With DFT (r2SCAN), we obtain for Ca2CoSn8 (space group P4/mmm) (remark: metallic, and in good metals electrons carry most of the heat) a K/G of 2.08, a longitudinal sound velocity vL of 3.57 km/s, a transverse sound velocity of 1.94 km/s, an average sound speed v_avg of 2.16 km/s, a characteristic Debye temperature Θ of 221 K and a minimum phonon thermal conductivity of 0.49 W/(m·K).
Calculations on C8H13N2O5P (space group Pc) with r2SCAN+rVV10 yield a hydrostatic pressure coefficient of the energy gap of -113 meV/GPa, a computed band gap volume deformation potential of 1.81 eV, a computed change in the smallest direct energy gap per unit volumetric strain of 0.92 eV and a bulk modulus under hydrostatic loading of 16.0 GPa.
Calculations on AlPtPdNb (space group P4mm, tetragonal) with DFT (r2SCAN) yield a ħω_p (intraband, unscreened) of 5.70 eV, a smallest principal value of unscreened ħω_p of 4.75 eV, a lowest plasmon excitation energy of 16.91 eV, a localized surface plasmon resonance quality factor −ε1/ε2 at 633 nm of 0.26, a total solar absorptance of an opaque surface of 40 % and a daylight transmission at 10 nm thickness of 31 %.
With r2SCAN+rVV10, we obtain for RbAsBr4 (space group Cmcm, orthorhombic) an average electron effective mass of 0.16 m₀.
Calculations on BiIn3Pt12 (space group P4/mmm, tetragonal) with DFT (r2SCAN) yield a density of states at the Fermi energy of 0.53 per eV per atom.
Calculations on AlSr (space group P6_3/mmc, hexagonal) with r2SCAN+rVV10 yield an ε1 at 633 nm of -3.4 and an imaginary part of the dielectric constant at a wavelength of 633 nm of 15.
With DFT (r2SCAN), we obtain for MgZnO2 (space group R-3m) a ΔEf of -2.04 eV/atom.
With r2SCAN+rVV10, we obtain for C5H8CuO5 (space group P2_1/c, monoclinic) a distance between the nearest hydrogen and oxygen atoms of 0.98 Å, a distance between the nearest hydrogen and carbon atoms of 1.09 Å, a distance between the nearest carbon and oxygen atoms of 1.25 Å, a closest C–C contact distance of 1.52 Å and a distance between the nearest copper and oxygen atoms of 1.93 Å.
With r2SCAN+U+rVV10, we obtain for Tl3In3VBr8 (space group R-3m) an E_hull of 78 meV/atom, a ρ of 4.99 g cm⁻³ and a ΔHf (incl. SOC) of -0.807 eV/atom.
Calculations on CuBSeS (space group Cc, monoclinic) with r2SCAN shifted to the HSE06 gap yield a n∞ of 2.77, a high-frequency dielectric constant of 7.69, a RI at 589 nm of 2.96, a long-wavelength Δn of 0.098, a 589 nm birefringence of 0.125 and an energy at which direct absorption first reaches 1 per micrometre of 3.12 eV.
Calculations on Fe2VNb (space group P4/mmm, tetragonal) with DFT (r2SCAN) yield a density of states at the Fermi energy of 0.74 per eV per atom.
With DFT (r2SCAN), we obtain for AlNi4Ge (space group Pmc2_1, orthorhombic) a Ni 3d electron count per atom (filled states) of 8.9, a centre of gravity of the occupied Ni 3d states with respect to the Fermi energy of -2.06 eV, an Al 3p electron count per atom (filled states) of 2.4, a centre of gravity of the occupied Al 3p states with respect to the Fermi energy of -4.27 eV, a Ge 4s electron count per atom (filled states) of 1.4 and a centre of gravity of the occupied Ge 4s states with respect to the Fermi energy of -9.96 eV.